Calculated properties

Calculations on the gas-phase reaction Zr(SiCl3)(NMe2)3 → Zr(NMe2)3 + SiCl3 with r2SCAN-D4//PBE0-D3(BJ) (remark: not checked against measurements) yield a bond dissociation enthalpy at 298 K of 300.9 kJ/mol.
With RPBE + Boltzmann transport, we obtain for B2 IrAl (space group Pm-3m, No. 221) (remark: the same calculation in r2SCAN missed its lab check) a phonon-limited resistivity at 295 K of 3.63 μΩ cm, a phonon-limited resistivity at 373 K of 4.76 μΩ cm and a phonon-limited resistivity at 673 K of 8.66 μΩ cm.